rev-vdW-DF2 predicts that adsorbed atomic H on Si-terminated NiSi₂(111) precovered with CH₃ at 3.5 × 10¹⁴ cm⁻² (1.15 nm² surface supercell) has a shortest bond from adsorbate H to surface Si of 1.51 Å. HSE06 on r2SCAN geometries gives an In atom (bonded to 6 O at 2.10 to 2.23 Å) in amorphous ternary oxide containing indium and zinc in a mole ratio of 2 to 1 (quenched sample no. 3, free of defects) (remark: such values missed their lab check, which had only other elements; a learned potential made the glass) a quadrupole coupling C_Q of ¹¹⁵In of 182 MHz. DD-PBE0 on HSE06 geometries gives the Sc–F complex (Sc(Hf)–F(O)) in ferroelectric orthorhombic HfO₂ (charge +1, spin 1/2, on the O site with 3 Hf at a mean 2.10 Å, about C1 symmetry, nucleus: O with 2 Hf at 2.14 to 2.24 Å and 1 Sc at 2.27 Å, with the most spin) (remark: a lower, rearranged state exists; the electron may be partly the host's own) an isotropic ¹⁷O hyperfine coupling a of -44.0 MHz, an axial ¹⁷O hyperfine coupling b (A∥ = a + 2b) of -118 MHz, a quadrupole coupling eQVzz/h of ¹⁷O of -13.2 MHz and a net spin on the atom (in its Voronoi cell) of 0.780 electrons. RPBE on rescaled r2SCAN geometries gives a free-standing 0.52 nm thick (0001) film of Pt₂Al₃ (P3̄m1, #164) (5 atomic planes, both surfaces ending in Al 0.97 Å above the adjacent Pt plane as cut) (remark: this method missed its lab check on elements' work functions) a work function of 4.29 eV. r2SCAN-D4//ωB97X-D3(BJ) gives the reactant complex of the gas-phase protolysis Rh(EtCp)(CO)2 + HCOOH → Rh(HCOO)(CO)2 + EtCpH (singlet; EtCpH: 1-ethylcyclopentadiene) (remark: not checked against measurements) an enthalpy at 298 K relative to the separated reactants of -32.0 kJ/mol. ωB97M-V//ωB97X-D3(BJ) predicts that the gas-phase reaction ScCl₃(C4H8O) → ScCl₃ + C4H8O (thf: tetrahydrofuran) (remark: not checked against measurements) has a bond dissociation energy at 0 K of 1.67 eV. r2SCAN gives the Al-S pair (Al on Mo's site and S on Mo's site) in Mo (Im-3m) (108-site supercell, 3.08 Å apart, on lattice sites 2.73 Å apart, sharing no host neighbours) a change in the relaxation volume on pairing of 1.2 Å³, a largest displacement of a host atom of 0.06 Å, a Bader charge of Al of 0.92 e, a shortest Al-Mo distance of 2.75 Å, a displacement of Al off the lattice site of 0.00 Å and a Bader charge of S of -1.04 e. DD-PBE0 on HSE06 geometries gives Be on Al's site next to S on N's site in wurtzite AlN (P63mc) (charge +1, spin 1/2, about Cs symmetry, nucleus: S with 1 Be at 2.04 Å and 3 Al at 2.21 to 2.30 Å, part of the defect, 3.11 Å from the atom with the most spin) (remark: the isotropic part lacks core polarization) an isotropic ³³S hyperfine coupling a of 7.82 MHz and an axial ³³S hyperfine coupling b (A∥ = a + 2b) of 4.23 MHz. r2SCAN gives an O atom (bonded to 2 Ga and 1 Zn; 3.08 Å from the defect) at an O vacancy holding two H (charge 0; as two H on metals; the missing O was bonded to 3 Ga; nearest metals Ga at 1.7 Å, Ga at 1.9 Å, Ga at 2.1 Å, Zn at 2.9 Å and Ga at 3.0 Å) in amorphous ternary oxide containing gallium and zinc in a mole ratio of 5 to 1 (remark: such values missed their lab check; a learned potential made the glass) a quadrupole coupling C_Q of ¹⁷O of 5.66 MHz and a field-gradient asymmetry η of 0.30. r2SCAN gives interstitial H near the interface of Al2O3 on In0.5Ga0.5As(110) (0.1 Å into the In0.5Ga0.5As from interface 2, the lower (110) face of In0.5Ga0.5As against Al2O3, bonded to 1 As at charge +1, bonded to 1 Ga at charge -1, Fermi level at the VBM of In0.5Ga0.5As, against H2 molecules) (remark: one site in one model; not checked against measurements) a formation energy (charge 0) of 1.06 eV and a formation energy (charge -1) of 0.90 eV. G₀W₀@r2SCAN + r2SCAN relaxation energies gives Cl at an interstitial site (Clᵢ) in YAG (Y₃Al₅O₁₂) (Ia3̄d, #230) (remark: a lower state may be missing; a charge may not be stable; the host's gap may be too narrow; the guest may have taken a host atom's site; not converged with the cell's size; not checked against measurements) a transition level above valence band (+2/+1) of 1.16 eV. optB88-vdW//rev-vdW-DF2 gives H loss from CH₄* to give CH₃* and H* on the Si-terminated (101̄2) facet of NbSi₂ already carrying 3.9 Cl adatoms per nm² (1.53 nm² surface supercell) (remark: not checked against measurements) a reaction energy (each species adsorbed separately) of -0.14 eV. PBEsol on HSE06 geometries predicts that a Co-on-Si substitution (Co(Si)) in sinoite (Si₂N₂O) (charge -2, spin 3/2, about C1 symmetry, nucleus: Si with 1 O at 1.64 Å and 3 N at 1.65 to 1.75 Å, 3.16 Å from the atom with the most spin) has a net spin on the atom (in its Voronoi cell) of 0.009 electrons. r2SCAN+rVV10//rev-vdW-DF2 gives the reaction Ru(EtCp)(dmpd)* + O* → Ru(CH3C(CH2)CHC(CH2)CH2)(EtCp)* + OH* on Ru(10-15) precovered with 5.9 O per nm² (1.69 nm² cell, dmpd: 2,4-dimethylpentadienyl) (remark: the same calculation in rev-vdW-DF2 missed its lab check on clean surfaces' barriers; the layer rearranges into a higher form than its reference, and a lower one may exist; the barrier may be far too high, as the path may not begin at the reactant's lowest pose; the search may have missed a lower arrangement of the layer) an activation barrier from the separately adsorbed reactants of 2.29 eV. CCSD(T)//ωB97X-D3(BJ) predicts that ion-pair production in the gas phase (e + La(NCO)₃ → La(NCO)₂⁺ + NCO⁻ + e) (remark: not checked against measurements) has a thermochemical threshold energy at 0 K of 7.41 eV. r2SCAN+rVV10 gives a lone Li atom on unsupported monolayer 1H-MoS₂ with one S vacancy on the upper face, under 6% in-plane biaxial tension (adsorbed from above) a Bader charge of Li of 0.91 e, a Hirshfeld moment of Li of 0.00 μB, a net spin moment of 1 μB, a shortest Li-S distance of 2.45 Å and a shortest Li-Mo distance of 3.06 Å.